PuCa2I6 in C2/m, #12 / r2SCAN+rVV10 / magnetic moment: 0.67 μB per atom
Ni2TlCs2F7 in I4/mmm, #139 / r2SCAN+U / magnetic moment: 0.00 μB per atom